Simulation summary

Crystal  Space group  Theory  Result  measured
AsCuSiTi  P4/nmm, No. 129  r2SCAN meta-GGA  mass density 6.11 g/cm^3; E_compound − E_competing phases 47 meV per atom; atomisation energy per atom 4.54 eV per atom; total DOS at the Fermi energy 0.24 per eV per atom  -
HgPbSr₂  I4/mmm, No. 139  r2SCAN+rVV10  mass density 7.49 g/cm^3; E_compound − E_competing phases 36 meV per atom; atomisation energy per atom 2.63 eV per atom; total DOS at the Fermi energy 0.21 per eV per atom  -
K2NaAlH6  Fm-3m  r2SCAN+rVV10  mass density 1.74 g/cm^3; E_compound − E_competing phases -38 meV per atom; atomisation energy per atom 2.43 eV per atom  -
BLi₃N₂  P4₂/mnm, No. 136  r2SCAN meta-GGA  mass density 1.78 g/cm^3; E_compound − E_competing phases -200 meV per atom; atomisation energy per atom 4.37 eV per atom  BLi3N2 (α, tetragonal, P42212): density = 1.75 g/cm³ (experimental density)